We ran r²SCAN+rVV10 on AuBrCs3I (P2_1/m, no. 11) and found that its field gradient Vzz (I) is 3.40 ×10²¹ V/m², its field gradient's asymmetry (I) is 0.69, its quadrupole coupling size (I) is 56.6 MHz, its highest NQR line (I) is 15.8 MHz, its field gradient Vzz (Br) is -1.51 ×10²¹ V/m² and its field gradient's asymmetry (Br) is 0.72.
When Rh2Sr3 (Cmmm, no. 65) is calculated with r²SCAN, the field gradient Vzz (Rh) is 4.75 ×10²¹ V/m² and the field gradient's asymmetry (Rh) is 0.04.